{"compound": "FE HfO₂(001) (Pca2_1) between Si-terminated WSi₂(001) plates with no voltage across them", "system": "8 cation planes thick, tetragonal WSi2 strained to fit the film, abrupt single-domain model, polarization counted from cubic fluorite", "method": "r²SCAN+rVV10", "remark": "this method missed its lab check; includes any change in the interface's bonding", "electron barrier with polarization pointing away from the electrode minus that with it pointing toward the electrode [eV]": -0.66, "switching-induced shift of the electron injection barrier, extrapolated to a thick film (P away from minus toward the electrode) [eV]": -0.56, "screening length λ_eff [Å]": -0.045}
{"compound": "an adlayer of atomic H on Hf/N-terminated HfN(100)", "system": "1.03 nm² cell", "method": "rev-vdW-DF2", "remark": "lies above a mixture of thinner and denser layers in rev-vdW-DF2; the program warned about an electronic state", "work function at a coverage of 7.8 per nm² [eV]": 4.66, "average Bader charge per adsorbate at a coverage of 7.8 nm⁻² [e]": -0.52}
{"compound": "gas-phase reaction Cd(OiPr)2 → Cd(OH)(OiPr) + propene", "method": "transition-state theory on r²SCAN-D4//PBE0-D3(BJ)", "remark": "not checked against measurements", "log10[k∞(200 °C)/s⁻¹]": -11.2, "log10[k∞(300 °C)/s⁻¹]": -6.8, "log10[k∞(400 °C)/s⁻¹]": -3.6}
{"compound": "gas-phase dissociative electron attachment e⁻ + W(O)Me → WMe⁻ + O", "method": "CCSD(T)//ωB97X-D3(BJ)", "remark": "not checked against measurements", "minimum energy thermochemically required for the reaction at 0 K [eV]": 6.40}
{"compound": "BaZrO₃ perovskite", "system": "(110) film at 0% biaxial strain, space group C2/c, pseudocubic axes a ≤ b", "method": "PBEsol on r²SCAN+rVV10 geometries", "remark": "not checked against measurements; its symmetry isn't settled", "mean Born effective charge Z*_aa of Ba [e]": 2.74, "⟨Z*_bb⟩ of Ba [e]": 2.76, "mean Z*_cc(Ba) [e]": 2.74, "mean Born effective charge Z*_aa of Zr [e]": 6.11, "⟨Z*_bb⟩ of Zr [e]": 6.11, "mean Z*_cc(Zr) [e]": 6.10}
{"compound": "H-terminated Si₀.₅Ge₀.₅(100)-(2×1) with one H per dimer atom", "system": "etch step (*Ge)(*Si)Si(OH)2 + H2O(g) → (*Ge)Si(OH)3 + *SiH (H2O breaking the Si-Si back bond; once the site has reacted with 1 H2O), at the Si that starts bonded to O at 1.64, O at 1.65, Si at 2.36 and Ge at 2.41 Å, whose 2.36 Å bond breaks, 1.22 nm² cell", "method": "HSE06-D3(BJ)//r²SCAN+rVV10 with a ωB97M-V cluster correction", "remark": "r2SCAN+rVV10 missed its lab check on barriers; one random arrangement of the alloy", "E_act (adsorbed reactants → TS) [eV]": 1.31, "E(TS) − E(separated reactants) [eV]": 0.86, "reverse activation barrier [eV]": 1.88}
{"compound": "PhSH adsorbed on Si(100)-(2×1), with one H on each dimer atom", "system": "coverage 0.85 per nm², intact", "method": "rev-vdW-DF2//r²SCAN+rVV10", "remark": "not checked against measurements", "E_ad (negative values indicate attraction to the surface) [eV]": -0.40}
{"compound": "clean amorphous HfO₂ surface", "system": "ligand transfer O* + TiF4 → O-TiF3* + F*, which hands F to a top Hf atom (originally bonded to 5 O), 1.19 nm² cell", "method": "r²SCAN+rVV10", "remark": "one patch of a glass that a learned potential made", "F-Hf separation at the saddle point (bond formed in the reaction) [Å]": 1.94, "Ti-O separation at the saddle point (bond formed in the reaction) [Å]": 1.88, "Ti-F separation at the saddle point (bond broken in the reaction) [Å]": 2.76, "lower bound on the magnitude of the transition-state imaginary frequency [cm^-1]": 46}
{"compound": "fcc Ir with a Σ19 (331)[1-10] symmetric tilt grain boundary", "method": "PBEsol", "remark": "not checked against measurements", "W_sep (work of separation) [J m-2]": 4.79}
{"compound": "gas-phase abstraction Ir(EtCp)(chd) + H → Ir(cyclo[C(CHCH3)CHCHCHCH])(chd) + H2", "system": "chd: 1,3-cyclohexadiene", "method": "r²SCAN-D4//ωB97X-D3(BJ)", "remark": "the same calculation in ωB97M-V missed its lab check on transition metals' reaction enthalpies", "enthalpy change of the reaction at 298 K [kJ/mol]": -79.5}
{"compound": "vapor-phase elimination of atomic Cl from ZnCl(NH₂) to give Zn(NH₂)", "method": "B2GP-PLYP-D3(BJ)//ωB97X-D3(BJ)", "remark": "not checked against measurements", "bond dissociation energy (BDE) at 0 K [eV]": 4.53}
{"compound": "Zn/Rh(111) surface alloy with 0.25 ML Zn in the top layer", "method": "r²SCAN+rVV10", "remark": "the slab's magnetism may be an artefact; the added element's arrangement is assumed", "work function Φ [eV]": 5.1}
{"compound": "WC (tungsten carbide)", "space_group": "#187", "system": "Ru interstitial defect (Ruᵢ)", "method": "PBEsol on r²SCAN geometries", "remark": "not checked against measurements", "impurity formation energy of Ru with μ_Ru = E_bulk(Ru) [eV]": 10.99}
{"compound": "a 5-atom Au cluster on bare α-Al2O3(0001)", "system": "unreacted with the surface", "method": "rev-vdW-DF2", "remark": "the same calculation in r2SCAN+rVV10 missed its lab check; the flat form isn't level", "energy of the heaped or upright form less the flat-lying form [eV]": 0.14}
{"compound": "amorphous Si2N2O with 1.7 NH2, 3.4 OH and 3.4 NH per nm²", "system": "SiHCl3 adsorbed, 1.18 nm² cell, gas at 10 Pa", "method": "transition-state theory on ωB97M-V//r²SCAN+rVV10", "remark": "not checked against measurements; includes a surface proton's move; one patch of a glass that a learned potential made; the slab has a lower form", "log10 of the equilibrium fractional coverage of the molecular (non-dissociated) precursor state at 250 °C, ignoring its reactions": -10.2}
{"compound": "Nb(110) with 3.3×10¹⁴ F/cm² on its terrace", "system": "etch step *NbO + *F → NbOF(g) (the Nb is an adatom, and takes F from the terrace), 1.23 nm² cell", "method": "rev-vdW-DF2//r²SCAN+rVV10", "remark": "not checked against measurements", "reverse barrier height referenced to the adsorbed products [eV]": 0.42}
{"compound": "the reaction BO* → B* + O* on Si-terminated TaSi2(10-12)", "method": "r²SCAN+rVV10//rev-vdW-DF2", "remark": "not checked against measurements; the surface itself rearranges", "ΔE_rxn (species adsorbed separately) [eV]": -0.66}
{"compound": "alpha-quartz silica", "space_group": "#154", "system": "Au interstitial defect (Auᵢ), in its lowest form at each charge", "method": "r2SCAN", "remark": "a doubtful state; not checked against measurements", "relaxation volume (charge state -1, electron reservoir at the VBM) [Å^3]": 46.3, "Ω_rel for q = -1 with E_F at the conduction-band minimum [Å^3]": 31.3, "dE_f/dε_∥ ((001) biaxial strain, tension positive, charge state -1, E_F = E_VBM) [meV/%]": -268, "rate of change of the formation energy with uniaxial-stress tensile strain along [100], q = -1, Fermi energy at the valence band edge, lowest value over orientations [meV/%]": -127, "max. dE_f/dε over orientations (uniaxial stress ∥ [100], tensile ε > 0, q = -1, E_F = E_VBM) [meV/%]": -95}
{"compound": "zinc-blende gallium arsenide", "system": "O incorporated on the As sublattice (O_As), charge 0, spin 1/2, about C3v symmetry, nucleus: Ga with 4 As at 2.45 to 2.46 Å, 4.05 Å from the atom with the most spin, mean of 3 alike", "method": "HSE06", "remark": "this charge is never the stable one; the isotropic part lacks core polarization", "A_iso(⁶⁹Ga) [MHz]": 125, "axial hyperfine coupling constant b of ⁶⁹Ga (with A∥ = a + 2b) [MHz]": 5.68}
{"compound": "Cl_Ni substitutional defect at the Σ11 (113) symmetric [1-10]-tilt grain boundary in fluorite NiSi₂", "system": "one solute atom per 0.72 nm²", "method": "r2SCAN", "remark": "not checked against measurements", "Rice-Wang change in work of separation per solute atom, solute at its most stable site on either fracture surface (negative if embrittling) [eV]": -3.58, "change in work of separation per area, solute in the most favourable surface site on either side of the fracture [J m-2]": -0.79, "solute segregation energy to the free surface of NiSi₂, substitutional bulk reference, most favourable site on either fracture surface (negative favours segregation) [eV]": -6.19}
{"compound": "Zn and Si co-doped wurtzite AlN (16.7% and 16.7% of cation sites, respectively)", "system": "(0001) film at +2% biaxial strain, one quasi-random Al32Zn8Si8N48 cell, single domain", "method": "PBEsol", "remark": "the same calculation in r2SCAN+rVV10 missed its lab check", "effective d33 of a film clamped by its substrate, along the film normal [pm/V]": 5.28}
{"compound": "amorphous multicomponent oxide with In, Ga and Zn cations in a mole ratio of 5:1:3", "system": "Zn atom (bonded to 4 O at 1.92 to 2.10 Å), defect-free, quenched sample 2", "method": "r²SCAN with semicore states", "remark": "such values missed their lab check; a learned potential made the glass", "C_Q(⁶⁷Zn) [MHz]": 25.6}
{"compound": "low-density amorphous structure of InGaZnO₄ at 4.75 grams per cubic centimetre", "system": "Ga atom (bonded to 4 O; 2.46 Å from the defect) at an O vacancy holding two H (charge +2; as one H on metal and a hydroxyl; the missing O was bonded to 2 In and 1 Zn; nearest metals In at 2.0 Å, Zn at 2.5 Å, Zn at 2.8 Å, Zn at 3.7 Å and Ga at 4.0 Å)", "method": "r2SCAN", "remark": "such values missed their lab check; a learned potential made the glass; includes a lasting rearrangement of the glass", "C_Q(⁷¹Ga) [MHz]": 21.6, "quadrupole asymmetry parameter η": 0.39}
{"compound": "isolated neutral Ni–Te atom pair", "system": "lowest electronic state found, spin-unrestricted", "method": "scalar-relativistic r²SCAN", "⟨S**2⟩ at r = 1.3 Å": 2.01, "⟨S**2⟩ at r = 1.4 Å": 2.01, "⟨S**2⟩ at r = 1.5 Å": 2.01, "⟨S**2⟩ at r = 1.6 Å": 2.01, "⟨S**2⟩ at r = 1.8 Å": 2.01, "⟨S**2⟩ at r = 2 Å": 2.02}
{"compound": "N dangling bond (backed by three Ga) near the interface of Al₂O₃ on GaN(0001)", "system": "1.0 Å into the GaN from interface 2, the N face, (000-1), of GaN against Al2O3, total charge 0, reaction: N• + H2 → N-H + H", "method": "LC-ωPBE", "remark": "one path at one site in one model; the start is hardly a minimum; not checked against measurements", "forward energy barrier [eV]": 0.03, "reaction energy, ΔE [eV]": -0.63}
{"compound": "SiF₂(CH₃)₂* dissociation to SiF(CH₃)₂* + F* at the (110) surface of molybdenum", "method": "optB88-vdW//rev-vdW-DF2", "remark": "not checked against measurements", "ΔE_rxn (species adsorbed separately) [eV]": -0.46}
{"compound": "rutile TiO2", "system": "(001) film strained 25% of the way to the lattice of MoO2, space group I212121, the ideal rutile cell's axes a ≤ b, single domain at 0 K and fixed strain", "method": "r²SCAN+rVV10 with PBEsol's Born charges and ε∞", "remark": "this method missed its lab check; its symmetry isn't settled; undoped rutile TiO2 comes out much too soft", "mean zero-frequency dielectric permittivity ε(0)": 240, "out-of-plane static dielectric constant": 346, "static dielectric constant ε_0 in the a direction": 187, "static dielectric tensor component ε_bb": 187, "static permittivity ε_c": 346}
{"compound": "PtBaSi₃", "space_group": "#107", "system": "r2SCAN structure", "method": "HSE06", "ρ₀λ product along a (constant mean free path approximation) [×10⁻¹⁶ Ω m²]": 14.6, "ρ₀λ product along c (constant mean free path approximation) [×10⁻¹⁶ Ω m²]": 23.4, "ratio λ/⟨σ⟩ of mean free path to direction-averaged conductivity (constant λ) [×10⁻¹⁶ Ω m²]": 16.7}
{"compound": "gas-phase reaction ZrCl3(OSiMe3) → ZrCl3 + OSiMe3", "method": "r²SCAN-D4//PBE0-D3(BJ)", "remark": "not checked against measurements", "DH_298 (bond dissociation enthalpy) [kJ/mol]": 543.2}
{"compound": "substitutional Al on the Ga site plus added F near the a-SiO₂/a-InGaZnO₄ heterointerface (interface model 2)", "system": "6.4 Å into the amorphous InGaZnO4 from interface 1", "method": "HSE06", "remark": "one site in one model; includes a wider rearrangement of the stack; its depth differs with its charge; not checked against measurements", "ΔE_pass relative to F₂ molecules, E_F at mid-gap of a-InGaZnO₄ (negative = exothermic) [eV]": -1.46, "reaction energy of passivation by HF with release of 1/2 H₂, Fermi level at midgap of amorphous InGaZnO₄ (negative = exothermic) [eV]": 1.44}
{"compound": "thermal Ru ALD on Ru(10-15) using (ethylbenzene)(1,3-butadiene)Ru(0) and N₂H₄", "system": "doses: 10 Pa for 2 s then 100 Pa for 10 s, with 5 s purges, PhEt: ethylbenzene", "method": "a mean-field microkinetic model on RPBE//rev-vdW-DF2 (worse than guessing on published processes)", "remark": "this model missed its lab check; every site acts as a step edge in the model; the precursor already loosens a ligand as it lands; the model has no sink for the precursor's carbon, so any that stays limits growth; unlimited, CVD-like growth from an endless supply of gas, with solid C favoured", "net Ru GPC at 400 °C [atoms/nm²]": 260}
{"compound": "gas-phase ion-pair formation e⁻ + RhCp(N2) → Rh(N2)⁺ + Cp⁻ + e⁻", "method": "ωB97M-V//ωB97X-D3(BJ)", "remark": "not checked against measurements; far from the other functionals; a ground state's spin is unsure", "minimum energy thermochemically required for the reaction at 0 K [eV]": 8.39}